Simulation summary

monoclinic SrN₃Cl [P2₁/m] was studied in HSE06, where its computed minimum direct band gap equals 5.79 eV and its bandgap calculated with spin–orbit coupling (SOC) equals 5.59 eV.
Within r2SCAN, rhombohedral Cu₄NaSb₂ [R3̄m] is found to have a formation energy of -0.13 eV atom⁻¹.